Simulation summary

With HSE06, we obtain for the (110) facet of strontium calcium germanide SrCaGe in F-43m (13.0 Å film) a calculated VBM–CBM gap of 0.5 eV. Calculations on Ir5InAl4 in P4/mmm with r2SCAN yield a calculated VBM–CBM gap of 0.0 eV. Calculations on the (100) facet of Mn-Rh-Co compound Mn4RhCo3 in I4/mmm (8.1 Å film) with BEEF-vdW yield a calculated VBM–CBM gap of 0.0 eV. With HISS+SOC, we obtain for the (010) facet of silver gallium telluride AgGaTe2 in P21/c (8.2 Å film) a calculated VBM–CBM gap of 2.1 eV. Measurements on bulk AgGaTe2 (chalcopyrite, I-42d) find a band gap of 1.35 eV. With HSE12, we obtain for the (10-10) facet of Mn-Ni-Zn compound MnNi3Zn2 in P-3m1 (10.4 Å film) a calculated VBM–CBM gap of 0.0 eV. Calculations on Ag4In2SbAsSe8 in Cm with evGW0@r2SCAN yield a calculated VBM–CBM gap of 1.9 eV. Calculations on the (110) facet of titanium molybdenum silicide TiMoSi4 in C2/m (10.1 Å film) with HSE06 yield a calculated VBM–CBM gap of 0.0 eV. Calculations on the (110) surface of Hf3ZrPd2 in P4mm (9.3 Å film) with N12-SX yield a calculated VBM–CBM gap of 0.0 eV. Calculations on Bi4In8SeS3 in C222 with r2SCAN+rVV10 yield a calculated VBM–CBM gap of 0.0 eV. With r2SCAN+rVV10+SOC, we obtain for the (001) facet of Ru-Au-Ga compound Ru5AuGa6 in Immm (19.1 Å film) a calculated VBM–CBM gap of 0.0 eV. With AM05, we obtain for the (110) surface of Hf2NiAg3 in P4mm (9.7 Å film) a calculated VBM–CBM gap of 0.0 eV. Calculations on a (101) surface slab of barium cobalt nitride BaCo2N2 (about 8 Å thick (on the ordered crystal's own axes), with Cu for the outermost Co) with HSE06 (remark: doubtful) yield a calculated VBM–CBM gap of 1.4 eV. Calculations on AlIn2N2P (010) in Imm2 (10.0 Å film) with HSE06 yield a calculated VBM–CBM gap of 0.0 eV. Calculations on Al2NP (110) in Pmc21 (6.0 Å film) with HISS yield a calculated VBM–CBM gap of 3.4 eV. With SOGGA11, we obtain for ZrFeH in Pmma a calculated VBM–CBM gap of 0.0 eV. With r2SCAN+rVV10, we obtain for the strontium bismuth oxide SrBi2O6 in P-31m a calculated VBM–CBM gap of 1.6 eV. Experimentally, SrBi2O6 (P-31m) has a band gap of 1.93 eV (PbSb2O6 type). With r2SCAN, we obtain for the Ta-Ni-Pd-Au compound Ta2NiPd3Au2 in C222 a calculated VBM–CBM gap of 0.0 eV. Calculations on MgNi2In in P63/mmc with HSEsol yield a calculated VBM–CBM gap of 0.0 eV. Calculations on the (100) surface of CaRuCuSi2 in I-4m2 (9.9 Å film) with r2SCAN+SOC yield a calculated VBM–CBM gap of 0.0 eV. Calculations on the (10-10) facet of strontium tin selenide SrSn2Se3 in P-3m1 (14.8 Å film) with HSEsol yield a calculated VBM–CBM gap of 1.0 eV. With HSE06, we obtain for the (100) facet of Au-Ag-Cu compound Au5Ag2Cu in I4/mmm (10.0 Å film) a calculated VBM–CBM gap of 0.0 eV. Calculations on the (11-20) facet of yttrium silver sulfide YAgS2 in P3m1 (6.0 Å film) with vdW-DF3-opt1 yield a calculated VBM–CBM gap of 2.0 eV. With HISS, we obtain for the (10-10) facet of hafnium nitride HfN in P63/mmc (10.8 Å film) a calculated VBM–CBM gap of 0.0 eV. In the lab, bulk HfN (Fm-3m) shows a band gap of 0 eV (a metal, no gap). Calculations on the Au-Ag-In compound AuAg4In in P-1 with r2SCAN yield a calculated VBM–CBM gap of 0.0 eV.